Calculated properties

| Formula | Case | Theory | Remark | Result |
|---|---|---|---|---|
| substitutional nitrogen (N_O) near the interface in an amorphous Al$_{2}$O$_{3}$-on-InGaZnO$_{4}$ stack, both layers amorphous | 2.7 Å into the a-InGaZnO$_{4}$ from interface 2 | r²SCAN | one site in one model; shallow levels aren't counted; the defect moves or rebonds away from this site; includes a wider rearrangement of the stack; a more oxidized form may be more stable | thermodynamically stable charge state with E$_{F}$ at the valence band maximum of amorphous InGaZnO$_{4}$ 5 e |
| Fe_Ga substitutional defect near the amorphous SiO$_{2}$–amorphous InGaZnO$_{4}$ interface, model 2 | 4.1 Å into the a-InGaZnO$_{4}$ from interface 1 | HSE | one site in one model; shallow levels aren't counted; includes a wider rearrangement of the stack | thermodynamically stable charge state with E$_{F}$ at the valence band maximum of amorphous InGaZnO$_{4}$ 2 e |
| substitutional zinc (Zn_Hf) near the interface in an amorphous HfO$_{2}$-on-InGaZnO$_{4}$ stack, both layers amorphous | 0.5 Å from interface 2 in a-HfO$_{2}$, coordinated by 8 O | r²SCAN | one site in one model; shallow levels aren't counted; includes a wider rearrangement of the stack | thermodynamically stable charge state with E$_{F}$ at the valence band maximum of amorphous InGaZnO$_{4}$ 2 e; stable defect charge for the Fermi level at the bottom of the conduction band of amorphous InGaZnO$_{4}$ -2 e |